Calculated properties

| Compound | Symmetry | Case | Theory | Remark | Formation energy [eV atom⁻¹] |
|---|---|---|---|---|---|
| intermetallic YbPdPtPb | P4/mmm, #123 | m/n superlattice, m = 1, n = 1 | rVV10+SOC | - | -0.5 |
| Sr2Pd4ZnGe3 | P-4m2 | - | HSE | - | -0.8 |
| BaAgS2 | Cmcm | - | r2SCAN+rVV10 | - | -1.3 |
| SrCaGe2O6 | P4/mmm, #123 | m/n superlattice, m = 1, n = 1 | r²SCAN | - | -2.4 |
| TiPtPdAu | I-4m2 | - | LDA | doubtful: it includes the strain energy of another functional's geometry | -0.7 |
| HgGeSb2 | I-42d, #122 | - | GGA-PBEsol | - | 0.1 |
| intermetallic Ti2Cr | I4/mmm, #139 | - | RPA@r2SCAN | - | 0.1 |
| ordered Cd0.75Mg0.25Se | R3m, #160 | - | r²SCAN | - | -0.9 |
| ordered Cd0.5Hg0.5Se | R-3m, #166 | - | RPA@r2SCAN | - | -0.3 |
| intermetallic NbVRu4Zn2 | P4/mmm, #123 | m/n superlattice, m = 2, n = 2 | r²SCAN | - | -0.3 |
| intermetallic Sc2NiPd | P4/mmm, #123 | m/n superlattice, m = 4, n = 4 | OFR2 | doubtful: it includes the strain energy of another functional's geometry | -0.7 |
| intermetallic Mn2Cu5Ni5 | Pmm2, #25 | m/n superlattice, m = 1, n = 1 | MACE-MPA-0 (machine-learned potential) | not the ground state | 0.0 |